Computed values

Within HSE06, Bi2SnTe4 (R-3m) is found to have a HSE06 band gap of the free-standing monolayer of 1.11 eV.

Within HSE06+TS (on r2SCAN+U+rVV10's structures), InVTe2O8 (P21/c, #14) (scheme: MBD-FI, parts: layers) is found to have a HSE06+TS exfoliation energy of 31.0 meV Å⁻².

A neutral O vacancy in Sr2RuNbO6 (I4/m) (O-rich) was studied in r²SCAN, where its formation energy E_f equals 4.8 eV.

Within r2SCANh, LiCu8Al27As18Se18 (P-4m2, #115) is found to have a volume per atom of 22 Å³/atom.

LaIr2Ge2 (P4/nmm, #129) was studied in r²SCAN, where its bulk modulus B equals 162 GPa.

ordered Cd0.5Zn0.5Te (I-42d, #122) was studied in the study of doping limits (r2SCAN+rVV10, against HSE06's band edges), where its n-type doping limit below the CBM equals 0.09 eV, its p-type pinning energy relative to the VBM equals -0.45 eV and its lower of the n-type and p-type doping limits equals -0.45 eV.

Within HSE06, VO(SO4) (P4/nmm, #129) is found to have a formation energy from the elements of -1.9 eV atom⁻¹. In the lab, VO(SO4) (phase not stated) shows a formation enthalpy of -1309 kJ/mol, or -1.938 eV/atom (298 K).

Within r²SCAN, the (010) facet of Ta2Ni5 (Ibam, #72) (no spin) is found to have a surface energy γ of 2.6 J/m2.

δ-WO3 was studied in r²SCAN, where its ρ equals 7.19 g/cc, its signed distance to the hull of all other phases (positive above) equals -49 meV atom⁻¹ and its E_coh equals 6.44 eV atom⁻¹. In the lab, WO3 (P-1) shows a density of 7.16 g/cm³ (triclinic) and a cohesive energy of 6.3084 eV per atom (triclinic, 0 K).

La3Ni3Bi (P63/m, #176) was studied in r2SCAN+rVV10, where its formation energy from the elements equals -0.5 eV atom⁻¹.

YScO2 (R-3m, #166) was studied in r2SCAN+rVV10, where its rigidity modulus equals 57 GPa and its modulus of elasticity equals 149 GPa.

Within HSE06, TlVO3 (Pbcm, #57) is found to have a calculated min. direct gap of 4.08 eV.

Within r²SCAN, the (001) facet of Sc5Ge4 (Cmce, #64) is found to have a surface energy γ of 1.3 J/m2.

Within r²SCAN, the (10-10) surface of Hf5CuSb3 (P63/mcm) is found to have a DFT-r2SCAN adsorption energy of atomic fluorine of -2.494 eV.

Within r²SCAN, ScFeC2 (P4/nmm, #129) is found to have a volume per atom of 10 Å³/atom.

The (111) surface of Ti3Zn3N (Fd-3m) was studied in r²SCAN, where its DFT-r2SCAN adsorption energy of atomic hydrogen equals -1.27 eV, its OH adsorption energy (r2SCAN) equals -2.713 eV and its r2SCAN adsorption energy of H relative to that of OH equals 1.44 eV.

Sr3LaNb3O12 (R3, #146) was studied in r²SCAN, where its bulk modulus B equals 128 GPa.

FeI2 (P-3m1) was studied in r2SCAN+rVV10, where its ρ equals 5.39 g/cc, its signed distance to the hull of all other phases (positive above) equals 43 meV atom⁻¹ and its E_coh equals 2.89 eV atom⁻¹. Measurements on it find a density of 5.315 g/cm³ and a cohesive energy of 2.47 eV per atom (heats of formation).

manganocolumbite (MnNb2O6) was studied in HSE06, where its calculated min. direct gap equals 3.37 eV.

Ag4Cu8PtP3S16 (P1, #1) was studied in r²SCAN, where its volume per atom equals 19 Å³/atom.

The (11-20) facet of ZnAlSbS (R3m, #160) was studied in r2SCAN+rVV10, where its VBM depth below vacuum equals 5.0 eV.

The (10-1) facet of Sr3Zr4Sn(AsO4)8 (Cm, #8) was studied in r²SCAN, where its surface energy γ equals 0.5 J/m2.

Within HSE06 (on a learned potential's structures, which DFT didn't relax again where its forces were small, with any size correction from that potential's own relaxations, and in HSE06's lattice), Ba2Sc2O5 (Pbam, #55) is found to have a HSE06 migration barrier of interstitial Cu along the lowest-energy path of 1.584 eV.

ordered Hf0.5Zr0.5Se0.5S2.5 (Pm, #6) was studied in HSE06, where its calculated VBM–CBM gap equals 1.6 eV.

Within r²SCAN, CaLa3O4Se3 (Amm2, #38) is found to have a formation energy from the elements of -2.9 eV atom⁻¹.

LaCoGe (P4/nmm, #129) was studied in r²SCAN, where its bulk modulus B equals 62 GPa.

Within r²SCAN, the (10-11) surface of K6PdGe2 (R-3m) is found to have a surface energy γ of 0.2 J/m2.

The (010) facet of Sc15ZrMo8O48 (P1, #1) was studied in r²SCAN, where its surface energy γ equals 0.9 J/m2.

Within PBEsol, perovskite CaTcO3 is found to have a ρ of 5.45 g/cc and a signed distance to the hull of all other phases (positive above) of -20 meV atom⁻¹.

Substitutional arsenic on the selenium site (AsSe) in RbSmSe2 (R-3m, #166) was studied in r2SCAN+rVV10, against HSE06's band edges (remark: 4f levels left out), where its acceptor transition level of the dopant relative to the valence-band maximum equals 1.13 eV.

Within r²SCAN, ScRh18Zn10B8 (P4/mbm, #127) is found to have a ρ of 9.65 g/cc, a signed distance to the hull of all other phases (positive above) of 51 meV atom⁻¹, an E_coh of 4.98 eV atom⁻¹ and a density of states at the Fermi level of 0.23 per eV per atom.

The (31-1) facet of La4YTe7 (C2/m, #12) was studied in r2SCAN+rVV10 (remark: perhaps lowered by a distortion), where its surface energy γ equals 0.5 J/m2.